DFT results

HSE06@PBE predicts that the (100) facet of HPbOBr (space group Pnma) (3.6 Å thick film) has an IP of 6.63 eV.
HSE06 predicts that a (101) film of LiMgN (about 12 Å thick) has an IP of 3.86 eV.
HSE03 gives the (10-10) facet of Zr3Te2S (space group R32) (7.4 Å thick film) (remark: doubtful: the step to a band edge, which was taken from another method's bands, may not hold here) an IP of 3.73 eV.
r²SCAN predicts that the (100) surface of MgCdHg3S5 (space group Imm2) (6.2 Å film) has an IP of 5.63 eV.
rev-vdW-DF2 gives a sheet of MnPtS4 (space group P2/m) (2 layers) an IP of 5.93 eV.
HSE06 predicts that the (110) facet of rock salt AlN (21.5 Å thick film) has an IP of 5.41 eV. In the lab, AlN (P63mc) shows an ionisation energy of 9.5 eV (air-exposed epitaxial film, unchanged after sputter and anneal, synchrotron ARUPS).
AM05 predicts that the (110) facet of diamond-cubic Ge (space group Fd-3m) (H-terminated 4.1 Å slab) has an IP of 4.84 eV.
WC gives a two-dimensional crystal of Bi2Te3 an IP of 5.44 eV.
HSE06@PBE predicts that a (100) slab of GaAl2As3 (around 8 Å thick, {110} surface in the parent cubic setting, substitutional Sb on the outermost As sites) has an IP of 4.99 eV.
PBE predicts that the (11-20) facet of ScAlO3 (space group R3c) (10.2 Å thick film) has an IP of 6.67 eV.
PBEsol gives the (001) facet of rock salt RbCl (13.1 Å thick film) an IP of 6.05 eV.
SCAN gives the (100) facet of BaClBr (space group P4/nmm) (9.9 Å thick film) an IP of 7.08 eV.
HSE06@PBE gives a (11-20) slab of MgZnSe2 (ca. 8 Å thick) an IP of 6.70 eV.
PBE predicts that the (110) facet of half-Heusler LiMgAs (8.8 Å thick film) has an IP of 4.54 eV.
PBE gives the (010) facet of CdSb-type ZnSb (7.7 Å thick film) an IP of 4.44 eV.
HSE06 gives a two-dimensional crystal of Sb2OTe2 (space group C2/m) (1L) an IP of 4.98 eV.
LDA predicts that the (110) surface of CsBrF (space group I4/mmm) (6.1 Å film) has an IP of 5.73 eV.
HSEsol gives the (10-10) surface of wurtzite GaSb (space group P63mc) (14.9 Å film) an IP of 4.86 eV. In experiments on GaSb (F-43m), the ionisation energy is 4.91 eV.
HSE06 predicts that the (11-20) facet of YScInN3 (space group P3m1) (6.7 Å thick film) has an IP of 4.31 eV.
r²SCAN gives a two-dimensional crystal of 2H-WSSe (space group P6_3mc) (4-layer) (remark: doubtful) an IP of 5.84 eV.
HSE06@PBE gives a sheet of BiSbTe3 (space group P21/m) (2 layers) an IP of 4.85 eV.
HSE06@PBE gives the (110) facet of NbN (space group I4_1md) (7.2 Å thick film) an IP of 2.80 eV.
HSE06@PBE gives the (11-20) facet of SnSiC2 (space group R3m) (5.0 Å thick film) an IP of 5.20 eV.
PBE gives the (100) facet of SnSi (space group Pmma) (H-terminated 4.2 Å slab) an IP of 3.99 eV.
PBE gives the (11-20) facet of GaAlN2 (space group P3m1) (6.3 Å thick film) an IP of 5.85 eV.
HSE06@PBE gives the (111) facet of diamond cubic Si (H-terminated 9.4 Å slab) an IP of 5.16 eV.
r²SCAN predicts that the (001) facet of MnWO4 (space group P2/c) (7.5 Å thick film) has an IP of 5.59 eV.
rVV10 gives a sheet of HfPt2S6 (space group P-31m) (1 layer) an IP of 6.28 eV.
r²SCAN gives the (010) surface of Cd5SeTe4 (space group R3m) (4.5 Å film) an IP of 5.62 eV.
HSE06@PBE predicts that the (010) facet of Y2HfSiO7 (space group Cm) (4.6 Å thick film) has an IP of 6.06 eV.
RPBE gives a (110) slab of MgO (ca. 7 Å thick) an IP of 4.40 eV.
WC gives the (10-10) facet of wurtzite ZnSe (space group P6_3mc) (10.3 Å thick film) an IP of 5.69 eV. Experiment gives ZnSe (F-43m) an ionisation energy of 6.82 eV (vacuum-cleaved surface).